When SnMg2SiAs4 [I-4] (-1% biaxial strain in the (100) plane) is calculated with DFT-r2SCAN, the electron band mass is 0.15 m_0.